Calculated properties

Compound, System, Functional, Remark, Result
"Ru (10-10), bare", "reaction RuO4 → RuO3* + O*, A = 0.92 nm², P = 10 Pa", transition-state theory on rev-vdW-DF2//r²SCAN+rVV10, "this method missed its lab check on sticking probabilities; a bond of the adsorbed molecule is much longer than in the gas; a higher saddle may lie on the way; its electronic state is in doubt; other bonds change too; r2SCAN+rVV10's magnetism here may be an artefact; the product can fall back, so it assumes a further step that takes 1 s", "log10 of the site-normalised net rate (s⁻¹) at 150 °C, parallel reactions not considered -2.6; log10 of the site-normalised net rate (s⁻¹) at 250 °C, parallel reactions not considered -2.0; log10 of the site-normalised net rate (s⁻¹) at 350 °C, parallel reactions not considered -1.7; log10 of the site-normalised net rate (s⁻¹) at 450 °C, parallel reactions not considered -1.4"
amorphous SiO2 surface with an OH density of 4.1 nm⁻², "reaction Ru(tmm)(CO)3 → Ru(tmm)(CO)2* + CO (Ru(tmm)(CO)3 = tricarbonyl(trimethylenemethane)ruthenium) at a full inhibitor layer of (dimethylamino)dimethyl(3,3,3-trifluoropropyl)silane (bound by SiMe2(C2H4CF3)(NMe2) + H* → SiC5H10F3* + C2H7N; 2.1 per nm²), less one molecule per cell,, slab cell with a surface area of 1.45 nm²", r²SCAN+rVV10, not checked against measurements; one patch of a glass that a learned potential made; the slab has a lower form, "energy of the transition state with respect to the separated reactants 1.17 eV; transition-state energy relative to the adsorbed state 1.83 eV; inhibitor-induced shift in transition-state energy (inhibited minus uninhibited surface, each at its best site) 0.13 eV; reaction energy to the adsorbed products, relative to the separated reactants 0.97 eV; ΔE, separated reactants → separated products 1.07 eV"
amorphous HfO2 surface with an OH density of 6.7 nm⁻², "reaction [C8H17S]* + HfCp(NMe2)3 → NMe2* + [C8H17S]Hf(C5H5)(NMe2)2 (HfCp(NMe2)3 = (cyclopentadienyl)tris(dimethylamido)hafnium) at a full inhibitor layer of 1-octanethiol (bound by OctSH + OH* → C8H17S* + H2O; 4.2 per nm²), less one molecule per cell,, slab cell with a surface area of 1.19 nm²", HSE06-D3(BJ)//r²SCAN+rVV10, "not checked against measurements; from a constrained structure, not a true saddle; one patch of a glass that a learned potential made", energy of the transition state with respect to the separated reactants 0.46 eV; transition-state energy relative to the adsorbed state 1.33 eV
bare TiN(100), "reaction [C6H5N]H* + MoO2(acac)2 → [C6H5N]MoO(OH)(acac)2* (MoO2(acac)2 = bis(acetylacetonato)dioxomolybdenum) at a full inhibitor layer of aniline (bound by aniline → C6H6N* + ½ H2; 4.5 per nm²), 1.78 nm² cell, gas at 10 Pa", transition-state theory on r²SCAN+rVV10, "not checked against measurements; from a constrained structure, not a true saddle; its electronic state is in doubt; with estimated vibrations", "log10 of the prefactor of the reaction from the adsorbed state in s⁻¹ at 250 °C 9.0; lg(k/s⁻¹) for the reaction starting from the adsorbed state, 250 °C -34.6"
"W (110), bare", "reaction Hf(NMe2)4 → Hf(NMe2)3* + NMe2* (Hf(NMe2)4 = tetrakis(dimethylamido)hafnium) at a full inhibitor layer of octylphosphonic acid (bound by OctPO3H2 → PC8H18O3* + ½ H2; 5.4 per nm²), A = 1.48 nm², P = 10 Pa", transition-state theory on rev-vdW-DF2//r²SCAN+rVV10, "not checked against measurements; a surface atom is drawn up, over an unknown barrier; from a constrained structure, not a true saddle; its electronic state is in doubt; the final products' energy is unknown; the inhibitors move aside, over an unknown barrier; with estimated vibrations", "log10 of the site-normalised net rate (s⁻¹) at 150 °C, parallel reactions not considered -188.2; log10 of the site-normalised net rate (s⁻¹) at 250 °C, parallel reactions not considered -153.6; log10 of the site-normalised net rate (s⁻¹) at 350 °C, parallel reactions not considered -130.1"
"Cu (111), bare", "reaction HfCp(NMe2)3 → Hf(C5H5)(NMe2)2* + NMe2* (HfCp(NMe2)3 = (cyclopentadienyl)tris(dimethylamido)hafnium) at a full inhibitor layer of isopropanol (bound by iPrOH → C3H7O* + ½ H2; 3.4 per nm²), less one molecule per cell,, A = 1.48 nm², P = 10 Pa", transition-state theory on rev-vdW-DF2//r²SCAN+rVV10, "not checked against measurements; a lower path may exist; the inhibitors move aside, over an unknown barrier; the product can fall back, so it assumes a further step that takes 1 s; with estimated vibrations", "log10 of the site-normalised net rate (s⁻¹) at 150 °C, parallel reactions not considered -31.9; log10 of the site-normalised net rate (s⁻¹) at 250 °C, parallel reactions not considered -29.1; log10 of the site-normalised net rate (s⁻¹) at 350 °C, parallel reactions not considered -27.2"